First-principles data

formula; system; method; remark; result
non-crystalline In2O3; nearest metal to an H on metal at an O vacancy holding one H (charge +1); LAK ΔSCF on r2SCAN geometries; "not checked against measurements; a learned potential made the glass; some sites include a lasting rearrangement of the glass"; 1-standard-deviation spread of the In 3d XPS chemical shift over the 12 sites at which that atom is indium 0.23 eV
non-crystalline In-Zn oxide of metal composition In:Zn = 5:1; metal atom (of those within 4 Å) whose 1s level changes most at an O vacancy (charge +2); r2SCAN ΔSCF; "not checked against measurements; a learned potential made the glass; some sites aren't minima in HSE06; some sites include a lasting rearrangement of the glass"; 1-standard-deviation spread of the In 3d XPS chemical shift over the 7 sites at which that atom is indium 0.24 eV
amorphous In-Ga-Zn oxide (In:Ga:Zn = 5:1:3); nearest metal to an H on metal at interstitial H (charge -1); HSE06 ΔSCF on r2SCAN geometries; "not checked against measurements; a learned potential made the glass; some sites include a lasting rearrangement of the glass; most sites probably have a lower form"; "1-standard-deviation spread of the In 3d XPS chemical shift over the 9 sites at which that atom is indium 0.19 eV; 1-standard-deviation spread of the Zn 2p XPS chemical shift over the 7 sites at which that atom is zinc 0.16 eV"
non-crystalline In-Zn oxide of metal composition In:Zn = 2:1; "metal with a share of the trapped electrons at interstitial H (charge -1; with two electrons trapped on metals)"; LAK ΔSCF on r2SCAN geometries; "not checked against measurements; a learned potential made the glass; most sites may ionize in a larger cell; some sites aren't minima in HSE06; most sites include a lasting rearrangement of the glass; most sites are probably less stable than at charge +1"; 1-standard-deviation spread of the In 3d XPS chemical shift over the 13 sites at which that atom is indium 0.22 eV
amorphous oxide with a metal composition of In:Ga:Zn = 3:2:1; "nearest metal to an H on metal at an O vacancy holding one H (charge -1; with two electrons trapped on metals)"; r2SCAN ΔSCF; "not checked against measurements; a learned potential made the glass; most sites may ionize in a larger cell; some sites include a lasting rearrangement of the glass; most sites are probably less stable than at charge +1"; 1-standard-deviation spread of the In 3d XPS chemical shift over the 4 sites at which that atom is indium 0.37 eV
non-crystalline In-Ga oxide of metal composition In:Ga = 2:1; metal atom (of those within 4 Å) whose 1s level changes most at interstitial H (charge +1); HSE06 ΔSCF on r2SCAN geometries; "not checked against measurements; a learned potential made the glass; some sites include a lasting rearrangement of the glass"; 1-standard-deviation spread of the In 3d XPS chemical shift over the 6 sites at which that atom is indium 0.25 eV
amorphous oxide with a metal composition of In:Ga:Zn = 3:1:2; nearest metal to an H on metal at interstitial H (charge -1); r2SCAN ΔSCF; "not checked against measurements; a learned potential made the glass; some sites include a lasting rearrangement of the glass; most sites probably have a lower form"; 1-standard-deviation spread of the In 3d XPS chemical shift over the 8 sites at which that atom is indium 0.21 eV
amorphous In-Ga-Zn oxide (In:Ga:Zn = 2:1:1); metal atom (of those within 4 Å) whose 1s level changes most at interstitial H (charge +1); HSE06 ΔSCF on r2SCAN geometries; "not checked against measurements; a learned potential made the glass; some sites include a lasting rearrangement of the glass"; 1-standard-deviation spread of the In 3d XPS chemical shift over the 17 sites at which that atom is indium 0.32 eV
non-crystalline In-Zn oxide of metal composition In:Zn = 1:3; "metal with a share of the trapped electrons at an O vacancy holding one H (charge -1; with two electrons trapped on metals)"; HSE06 ΔSCF on r2SCAN geometries; "not checked against measurements; a learned potential made the glass; most sites may ionize in a larger cell; some sites include a lasting rearrangement of the glass; most sites are probably less stable than at charge +1"; "1-standard-deviation spread of the In 3d XPS chemical shift over the 5 sites at which that atom is indium 0.27 eV; 1-standard-deviation spread of the Zn 2p XPS chemical shift over the 10 sites at which that atom is zinc 0.33 eV"
amorphous oxide with a metal composition of In:Ga:Zn = 2:1:3; "metal with a share of the trapped electrons at an O vacancy holding one H (charge -1; with two electrons trapped on metals)"; HSE06 ΔSCF on r2SCAN geometries; "not checked against measurements; a learned potential made the glass; some sites may ionize in a larger cell; some sites include a lasting rearrangement of the glass; most sites are probably less stable than at charge +1"; 1-standard-deviation spread of the In 3d XPS chemical shift over the 8 sites at which that atom is indium 0.19 eV
low-density a-InGaZnO4 model with ρ = 5.53 g·cm⁻³; nearest metal to an H on metal at interstitial H (charge -1); HSE06 ΔSCF on r2SCAN geometries; "not checked against measurements; a learned potential made the glass; some sites include a lasting rearrangement of the glass; most sites probably have a lower form"; "1-standard-deviation spread of the In 3d XPS chemical shift over the 9 sites at which that atom is indium 0.23 eV; 1-standard-deviation spread of the Zn 2p XPS chemical shift over the 15 sites at which that atom is zinc 0.28 eV"
amorphous In-Ga-Zn oxide (In:Ga:Zn = 10:1:1); metal atom (of those within 4 Å) whose 1s level changes most at an O vacancy (charge +2); LAK ΔSCF on r2SCAN geometries; "not checked against measurements; a learned potential made the glass; some sites aren't minima in HSE06; some sites include a lasting rearrangement of the glass"; 1-standard-deviation spread of the In 3d XPS chemical shift over the 16 sites at which that atom is indium 0.27 eV
amorphous oxide with a metal composition of In:Ga:Zn = 5:1:6; nearest metal to an H on metal at interstitial H (charge -1); r2SCAN ΔSCF; "not checked against measurements; a learned potential made the glass; some sites include a lasting rearrangement of the glass; most sites probably have a lower form"; "1-standard-deviation spread of the In 3d XPS chemical shift over the 6 sites at which that atom is indium 0.25 eV; 1-standard-deviation spread of the Zn 2p XPS chemical shift over the 9 sites at which that atom is zinc 0.12 eV"